First-principles data

Within DFT (r2SCAN), Mg_Nb in β-Nb2C (space group P-31m) (on 1 of 18 sublattice sites) is found to have a lattice constant a of 5.425 Å, a lattice constant c of 4.962 Å, a mean distance from the doped site to its 3 nearest neighbours of 2.242 Å and a change in volume per atom of 0.166 %.